First-principles data

[PBEsol on r²SCAN+rVV10 geometries] Pbcn Hf0.5Zr0.5O2 (011) slab in vacuum (3 cation layers), indices defined for lattice constants 4.9, 5.7, 5.2 Å, hafnium and zirconium occupying alternate planes, nothing adsorbed (remark: not checked against measurements; it may have no barrier to the lower form; only metastable): surface energy σ (mean of both faces) = 1.72 J m⁻², energy above the bulk monoclinic (P21/c) polymorph = 1512.4 meV per cation, size of the vacuum-level shift from one face to the other = 0.41 eV
[PBEsol on r²SCAN+rVV10 geometries] Pbcn HfO2 (100) slab in vacuum (6 cation layers), clean surfaces, biaxial strain ε = -1.5%, indices of the 4.9 × 5.7 × 5.2 Å bulk cell (remark: not checked against measurements): surface energy σ (mean of both faces, relative to the equally strained crystal) = 2.06 J m⁻², energy with respect to strain-free monoclinic bulk (P21/c) = 759.2 meV per cation, energy of the corresponding bulk at the same strain with respect to unstrained monoclinic (P21/c) bulk = 141.8 meV per cation, size of the vacuum-level shift from one face to the other = 0.00 eV
[PBEsol on r²SCAN+rVV10 geometries] freestanding (001)-oriented ZrO2 thin film 8 cation layers thick, cut from the ferroelectric orthorhombic Pca2_1 phase, polar axis [001], positive face: F⁻ added, negative face: O → F, 1 each per 27 Å² (remark: not checked against measurements): surface energy σ (mean of both faces, relative to the crystal and free HF and H2O at 0 K) = 0.97 J m⁻², energy above the monoclinic bulk (space group P21/c), with HF and H2O referenced to the free molecules at 0 K = 253.8 meV per cation, bulk energy of the parent phase with respect to monoclinic P21/c bulk = 52.3 meV per cation, vacuum level (VL) offset of the +P face with respect to the −P face = -0.90 eV